Calculated properties

- Sr2CaNBi (No. 123): DFT (PBEsol) D_calc 5.563 g/cm^3, mean nearest-neighbour (NN) spacing 2.723 angstrom, unit cell dimension a 5.178 angstrom, c 4.879 angstrom, average distance from the Bi site to its 11 nearest neighbors 3.586 angstrom
- SnSe (tin(II) selenide) (No. 216): rev-vdW-DF2 D_calc 4.313 g/cm^3, mean nearest-neighbour (NN) spacing 2.913 angstrom, unit cell dimension a 6.727 angstrom, minimum distance from Sn to any other atom 2.913 angstrom [experimental value: SnSe (orthorhombic distorted rock salt, Pnma): density 6.18 g/cm³ (300 K)]
- cesium potassium yttrium bromide (Cs2KYBr6) (No. 225), +3.6% biaxial strain in the (001) plane: HSE06 hybrid DFT D_calc 3.267 g/cm^3, mean nearest-neighbour (NN) spacing 3.119 angstrom, minimum distance from K to its nearest neighbors 3.114 angstrom, maximum first-shell bond length around potassium 3.329 angstrom, (001) out-of-plane strain -0.881 %
- SnGe2Te3 (No. 11): r2SCAN+rVV10 D_calc 5.932 g/cm^3, mean nearest-neighbour (NN) spacing 2.770 angstrom, unit cell dimension a 6.528 angstrom, b-axis length 4.138 angstrom, c 13.50 angstrom, β (conventional cell) 96.72 degrees
- copper titanium tungsten selenide (Cu6TiWSe8) (No. 216): r2SCAN meta-GGA D_calc 5.927 g/cm^3, mean nearest-neighbour (NN) spacing 2.409 angstrom, unit cell dimension a 11.17 angstrom, average distance from the Ti site to its 4 nearest neighbors 2.430 angstrom
- rubidium silver chromium iodide (Rb2AgCrI6) (No. 164), spins alternating (10-11) planes: r2SCAN meta-GGA D_calc 4.482 g/cm^3, mean nearest-neighbour (NN) spacing 3.020 angstrom
- yttrium aluminum indium oxide (Y4AlIn3O12) (No. 2): r2SCAN meta-GGA D_calc 6.196 g/cm^3, mean nearest-neighbour (NN) spacing 2.084 angstrom, unit cell dimension a 5.385 angstrom, b-axis length 5.718 angstrom, c 8.000 angstrom, average distance from the Al site to its 6 nearest neighbors 1.959 angstrom
- Al4As3Sb (I212121): HSE06 hybrid DFT D_calc 3.875 g/cm^3, mean nearest-neighbour (NN) spacing 2.489 angstrom, unit cell dimension a 5.798 angstrom, b-axis length 5.801 angstrom, c 23.16 angstrom
- Cu-Nb compound CuNb (No. 221): DFT (PBEsol) D_calc 8.821 g/cm^3, mean nearest-neighbour (NN) spacing 2.674 angstrom, unit cell dimension a 3.088 angstrom, average distance from the Nb site to its 8 nearest neighbors 2.674 angstrom
- MoF6 (molybdenum hexafluoride) (No. 148): r2SCAN+D3(BJ) D_calc 3.596 g/cm^3, mean nearest-neighbour (NN) spacing 1.830 angstrom, unit cell dimension a 4.959 angstrom, c 13.66 angstrom, average distance from the Mo site to its 6 nearest neighbors 1.830 angstrom [experimental value: MoF6 (orthorhombic, Pnma): density 3.27 g/cm³ (237 K)]
- Ca3MgZn2N2P2 (Pm): r2SCAN meta-GGA D_calc 3.429 g/cm^3, mean nearest-neighbour (NN) spacing 2.172 angstrom, unit cell dimension a 6.529 angstrom, b-axis length 3.695 angstrom, c 7.665 angstrom, β (conventional cell) 107.0 degrees
- Lu-Ni-Ga-Al compound Lu3NiGa2Al3 (No. 189): r2SCAN meta-GGA D_calc 8.114 g/cm^3, mean nearest-neighbour (NN) spacing 2.674 angstrom, unit cell dimension a 6.755 angstrom, c 4.163 angstrom, average distance from the Lu site to its 15 nearest neighbors 3.179 angstrom
- zinc-blende cadmium(II) sulfide: DFT (PBEsol) D_calc 4.835 g/cm^3, mean nearest-neighbour (NN) spacing 2.526 angstrom, unit cell dimension a 5.833 angstrom, minimum distance from Cd to any other atom 2.526 angstrom [experimental value: density 4.826 g/cm³ (sphalerite), a = 5.818 Å (β (cubic))]
- Pb3Cd3Se2Te4 (No. 8): HSE06 hybrid DFT D_calc 6.517 g/cm^3, mean nearest-neighbour (NN) spacing 2.793 angstrom, unit cell dimension a 20.66 angstrom, b-axis length 4.502 angstrom, c 9.575 angstrom, β (conventional cell) 111.4 degrees
- Nb2Re2STe7 (P3m1): r2SCAN+rVV10 D_calc 8.018 g/cm^3, mean nearest-neighbour (NN) spacing 2.698 angstrom, unit cell dimension a 3.615 angstrom, c 27.14 angstrom, mean distance between the Nb site and its first-shell neighbors 2.698 angstrom
- FeCo2Pt5 (Cm): r2SCAN meta-GGA D_calc 16.88 g/cm^3, mean nearest-neighbour (NN) spacing 2.651 angstrom, unit cell dimension a 10.87 angstrom, b-axis length 7.658 angstrom, c 7.673 angstrom, β (conventional cell) 134.9 degrees
- Zr-Ni-In compound Zr6NiIn2 (No. 189): r2SCAN meta-GGA D_calc 7.128 g/cm^3, mean nearest-neighbour (NN) spacing 2.844 angstrom, unit cell dimension a 8.078 angstrom, c 3.445 angstrom, average distance from the In site to its 9 nearest neighbors 3.055 angstrom
- Zn2HgTe3 (P1): HSE06 hybrid DFT D_calc 7.096 g/cm^3, mean nearest-neighbour (NN) spacing 2.694 angstrom, unit cell dimension a 4.384 angstrom, b-axis length 7.694 angstrom, c 10.80 angstrom, mean distance between the Te site and its first-shell neighbors 2.729 angstrom
- LaAgS (P4/nmm): r2SCAN meta-GGA D_calc 5.574 g/cm^3, mean nearest-neighbour (NN) spacing 2.916 angstrom, unit cell dimension a 4.854 angstrom, c 7.050 angstrom, average distance from the S site to its 4 nearest neighbors 2.827 angstrom
- ordered Cd0.6Hg0.4Se (No. 44): DFT (PBEsol) D_calc 6.592 g/cm^3, mean nearest-neighbour (NN) spacing 2.643 angstrom, unit cell dimension a 4.326 angstrom, b-axis length 21.59 angstrom, c 6.113 angstrom, average distance from the Hg site to its 4 nearest neighbors 2.657 angstrom
- lead cadmium sulfide (Pb2CdS3) (No. 38): r2SCAN meta-GGA D_calc 6.827 g/cm^3, mean nearest-neighbour (NN) spacing 2.688 angstrom, unit cell dimension a 12.44 angstrom, b-axis length 4.006 angstrom, c 12.17 angstrom, mean distance between the Cd site and its first-shell neighbors 2.565 angstrom
- Mg-Co-Ag-In compound MgCoAgIn (No. 111): r2SCAN meta-GGA D_calc 7.515 g/cm^3, mean nearest-neighbour (NN) spacing 2.762 angstrom, unit cell dimension a 6.475 angstrom, c 6.449 angstrom, average distance from the Co site to its 12 nearest neighbors 2.927 angstrom
- Ga4Se3S (Cm), Cm order with 44% unlike pairs: HSE06+D3 D_calc 4.681 g/cm^3, mean nearest-neighbour (NN) spacing 2.395 angstrom, unit cell dimension a 12.87 angstrom, b-axis length 7.434 angstrom, c 8.411 angstrom, β (conventional cell) 105.0 degrees
- MgAgPS2O2 (No. 5): HSE06 hybrid DFT D_calc 3.218 g/cm^3, mean nearest-neighbour (NN) spacing 1.874 angstrom, unit cell dimension a 7.620 angstrom, b-axis length 8.554 angstrom, c 5.336 angstrom, β (conventional cell) 129.7 degrees
- Pb3Sn3C4Ge2 (No. 156), at 1 GPa: r2SCAN meta-GGA D_calc 7.623 g/cm^3, mean nearest-neighbour (NN) spacing 2.295 angstrom, mean distance between the Pb site and its first-shell neighbors 2.269 angstrom
- CdIn2S4 (cadmium indium sulfide) (No. 166): HSE06+D3 D_calc 5.102 g/cm^3, mean nearest-neighbour (NN) spacing 2.589 angstrom, unit cell dimension a 3.804 angstrom, c 36.64 angstrom, average distance from the In site to its 6 nearest neighbors 2.662 angstrom [experimental value: CdIn2S4 (Fd-3m): density 5 g/cm³]
- SnW2Se4Te2 (P3m1): r2SCAN+rVV10 D_calc 8.148 g/cm^3, mean nearest-neighbour (NN) spacing 2.778 angstrom, unit cell dimension a 3.329 angstrom, c 22.46 angstrom, average distance from the Sn site to its 6 nearest neighbors 3.262 angstrom
- CrPd9Au2 (I4/mmm), I4/mmm order with 67% unlike pairs: r2SCAN meta-GGA D_calc 12.79 g/cm^3, mean nearest-neighbour (NN) spacing 2.717 angstrom, unit cell dimension a 5.571 angstrom, c 23.49 angstrom
- Tb-Mn-Au compound TbMn4Au (No. 216): DFT (PBEsol) (remark: not the ground state) D_calc 11.32 g/cm^3, mean nearest-neighbour (NN) spacing 2.598 angstrom, unit cell dimension a 6.965 angstrom, average distance from the Mn site to its 6 nearest neighbors 2.462 angstrom
- indium gallium aluminum arsenide (InGa2AlAs4) (No. 82): HSE06 hybrid DFT D_calc 4.993 g/cm^3, mean nearest-neighbour (NN) spacing 2.481 angstrom, unit cell dimension a 5.786 angstrom, c 11.54 angstrom, average distance from the As site to its 4 nearest neighbors 2.505 angstrom
- Sc-Au-Al compound Sc3Au2Al4 (No. 12): r2SCAN meta-GGA D_calc 6.380 g/cm^3, mean nearest-neighbour (NN) spacing 2.690 angstrom, unit cell dimension a 10.07 angstrom, b-axis length 4.452 angstrom, c 8.316 angstrom, β (conventional cell) 117.2 degrees
- barium strontium mercury phosphide (BaSrHgP2) (No. 36): r2SCAN meta-GGA D_calc 5.658 g/cm^3, mean nearest-neighbour (NN) spacing 2.858 angstrom, unit cell dimension a 4.422 angstrom, b-axis length 17.26 angstrom, c 7.496 angstrom, average distance from the Hg site to its 4 nearest neighbors 2.737 angstrom